DFT results

We ran r2SCAN on an interstitial nitrogen atom (N_i) in Pd [Fm-3m] (lowest-energy site before ZPE correction, N coordinated by 4 Pd) (remark: run without spin, though r2SCAN would give the crystal moments) and found that its smallest ħω of the three localized N modes in a rigid host lattice is 78 meV, its N LVM energy (middle of 3 modes, fixed host) is 78 meV and its highest of the three localised-mode energies of nitrogen (frozen host) is 78 meV. We ran r2SCAN on nitrogen trapped by the aluminum vacancy in RhAl [Pm-3m] (N coordination: 4 Al + 1 Rh, one Rh atom shifted from Rh site to Al site) and found that its smallest ħω of the three localized N modes in a rigid host lattice is 61 meV, its N LVM energy (middle of 3 modes, fixed host) is 65 meV and its highest of the three localised-mode energies of nitrogen (frozen host) is 70 meV. When an interstitial nitrogen atom (N_i) in NiAl [Pm-3m] (most favorable position, N surrounded by 2 Ni and 4 Al atoms) is calculated with r2SCAN, the smallest ħω of the three localized N modes in a rigid host lattice is 54 meV, the N LVM energy (middle of 3 modes, fixed host) is 54 meV and the highest of the three localised-mode energies of nitrogen (frozen host) is 92 meV. We ran r2SCAN on nitrogen trapped by the silicon vacancy in Pd2Si [P-62m] (the lowest of the inequivalent Si sites, N next to 1 Si and 3 Pd, host Si displaced off the lattice sites) and found that its smallest ħω of the three localized N modes in a rigid host lattice is 44 meV, its N LVM energy (middle of 3 modes, fixed host) is 44 meV and its highest of the three localised-mode energies of nitrogen (frozen host) is 67 meV. When nitrogen trapped by the titanium vacancy in TiSi [Pnma] (N coordinated by 2 Si and 3 Ti) is calculated with r2SCAN, the smallest ħω of the three localized N modes in a rigid host lattice is 53 meV, the N LVM energy (middle of 3 modes, fixed host) is 54 meV and the highest of the three localised-mode energies of nitrogen (frozen host) is 55 meV. When nitrogen interstitial migration in Fe [Im-3m] (ferromagnetic, highest transition state on the 3D diffusion path, N with 4 Fe neighbors) is calculated with RPBE, the lower vibrational energy ħω of N perpendicular to the migration path (host atoms fixed) is 78 meV and the higher vibrational energy ħω of N perpendicular to the migration path (host atoms fixed) is 78 meV. We ran r2SCAN on nitrogen trapped by the aluminum vacancy in RuAl [Pm-3m] (N coordination: 1 Al + 4 Ru, one Ru atom shifted from Ru site to Al site) and found that its smallest ħω of the three localized N modes in a rigid host lattice is 57 meV, its N LVM energy (middle of 3 modes, fixed host) is 65 meV and its highest of the three localised-mode energies of nitrogen (frozen host) is 108 meV. When N migration by the interstitial mechanism in Ru [P63/mmc] (at the highest saddle for diffusion in three dimensions, N next to 3 Ru) is calculated with r2SCAN, the lower vibrational energy ħω of N perpendicular to the migration path (host atoms fixed) is 92 meV and the higher vibrational energy ħω of N perpendicular to the migration path (host atoms fixed) is 96 meV. When nitrogen interstitial migration in NiSi [Pnma] (at the highest-energy saddle point for 3D diffusion, N coordinated by 2 Si and 2 Ni) is calculated with r2SCAN, the lower vibrational energy ħω of N perpendicular to the migration path (host atoms fixed) is 37 meV and the higher vibrational energy ħω of N perpendicular to the migration path (host atoms fixed) is 118 meV. We ran r2SCAN on the bound vacancy–nitrogen pair in Ti [P63/mmc] (N at a site neighboring 6 Ti) and found that its smallest ħω of the three localized N modes in a rigid host lattice is 65 meV, its N LVM energy (middle of 3 modes, fixed host) is 68 meV and its highest of the three localised-mode energies of nitrogen (frozen host) is 68 meV. We ran r2SCAN on nitrogen trapped by the silicon vacancy in RhSi [Pnma] (N coordinated by 2 Si and 3 Rh) and found that its smallest ħω of the three localized N modes in a rigid host lattice is 35 meV, its N LVM energy (middle of 3 modes, fixed host) is 47 meV and its highest of the three localised-mode energies of nitrogen (frozen host) is 60 meV. When the bound vacancy–nitrogen pair in Ir [Fm-3m] (N at a site neighboring 3 Ir) is calculated with r2SCAN, the smallest ħω of the three localized N modes in a rigid host lattice is 60 meV, the N LVM energy (middle of 3 modes, fixed host) is 60 meV and the highest of the three localised-mode energies of nitrogen (frozen host) is 69 meV.